{"formula": "MnRuRhSn", "sg": "F-43m", "xc": "r2SCAN", "maximum integrated spin magnetization within an atomic sphere [μB]": 3.95}
{"formula": "Ba1 Cr2 O12 Se4", "sg": "P-1, No. 2", "xc": "r²SCAN+U", "maximum integrated spin magnetization within an atomic sphere [μB]": 2.43}